First-principles data

formula, space group, functional, remark, mixing enthalpy with respect to Immm Pb3Mg2Se2Te3 and Immm Sn3Mg2Se2Te3 [meV atom⁻¹]
Mg2PbSn2Se2Te3, Immm, r2SCAN, doubtful: the cell and its end members may not have kept one structure, 1.868